First-principles data

Crystal	Symmetry	System	Method	Work function [eV]
Fe4Co	I4/mmm	(215) surface plane	r2SCAN	4.1